{"formula": "tetragonal ZrMoSi", "sg": "I4/mmm", "xc": "r²SCAN", "avg. Bader charge (Zr) [e]": 1.41, "avg. Bader charge (Mo) [e]": 0.08, "avg. Bader charge (Si) [e]": -1.50}
{"formula": "triclinic Sr8Rh2Pd", "sg": "P-1", "xc": "r²SCAN", "avg. Bader charge (Sr) [e]": 0.88, "avg. Bader charge (Rh) [e]": -2.36, "avg. Bader charge (Pd) [e]": -2.35}
{"formula": "CuAlBrCl3", "sg": "P1", "xc": "r²SCAN+rVV10", "avg. Bader charge (Cu) [e]": 0.63, "avg. Bader charge (Al) [e]": 2.43, "avg. Bader charge (Br) [e]": -0.71, "avg. Bader charge (Cl) [e]": -0.78}
{"formula": "hexagonal ZrTa2", "sg": "P6_3/mmc", "xc": "r²SCAN", "avg. Bader charge (Zr) [e]": 1.26, "avg. Bader charge (Ta) [e]": -0.63}
{"formula": "monoclinic BiP (bismuth phosphide)", "sg": "C2/m", "xc": "r²SCAN+rVV10", "avg. Bader charge (Bi) [e]": 0.25, "avg. Bader charge (P) [e]": -0.25}
{"formula": "tetragonal CaNi4Ga8", "sg": "I4/mmm", "xc": "r²SCAN", "avg. Bader charge (Ca) [e]": 1.32, "avg. Bader charge (Ni) [e]": -0.41, "avg. Bader charge (Ga) [e]": 0.04}
{"formula": "monoclinic HgSn4Br8", "sg": "C2/m", "xc": "r²SCAN+rVV10", "avg. Bader charge (Hg) [e]": 0.01, "avg. Bader charge (Sn) [e]": 1.17, "avg. Bader charge (Br) [e]": -0.59}
{"formula": "orthorhombic FrBi2Cl7", "sg": "Cmmm", "xc": "r²SCAN+rVV10", "avg. Bader charge (Fr) [e]": 0.91, "avg. Bader charge (Bi) [e]": 1.80, "avg. Bader charge (Cl) [e]": -0.64}